bare Ti(0001), surface Ti atom (bonded to 9 Ti, and to N and C of the adsorbate; 0.3 Å above the adsorbate-free surface's top heavy atom) beside reacted SiMe3(NMe2) (split into C5H14NSi (on Ti) and H (on Ti)), coverage 0.84 per nm²
functional: r2SCAN+rVV10
remark: other products may be lower
shortest bond length Ti-Ti: 2.86 Å
longest bond length Ti-Ti: 3.01 Å
bond length Ti-N (to the adsorbate): 2.17 Å
bond length Ti-C (to the adsorbate): 2.33 Å